Within r2SCAN+rVV10, the reaction Al(CH3)3(g) + H* → Al(CH3)2* + CH4(g) (exchange with a surface group; the molecule's C atom bonds to the surface group's H atom, and the rest of the molecule stays on the surface) at a surface Ga atom on H-covered GaN(0001) (H on three top atoms in four, 1.05 nm² cell) (remark: other bonds change too) is found to have a net charge of the reacting Ga atom from Bader analysis of the transition state of 1.07 e, a net charge of the reacting H atom from Bader analysis of the transition state of -0.28 e, a net charge of the reacting Al atom from Bader analysis of the transition state of 2.33 e and a net charge of the reacting C atom from Bader analysis of the transition state of -0.51 e.
Within r2SCAN+rVV10, the reaction Zn(CH3)2(g) → ZnCH3* + CH3* (dissociative adsorption; ZnCH3 goes to the As atom and CH3 to the Ga atom) at two top atoms that surface each other across a trough (bare Ga and bare As) on adsorbate-free GaAs(110) (1.35 nm² surface cell) is found to have a net charge of the reacting Ga atom from Bader analysis of the transition state of 0.82 e, a net charge of the reacting As atom from Bader analysis of the transition state of -0.77 e, a net charge of the reacting Zn atom from Bader analysis of the transition state of 0.82 e and a net charge of the reacting C atom from Bader analysis of the transition state of -0.56 e.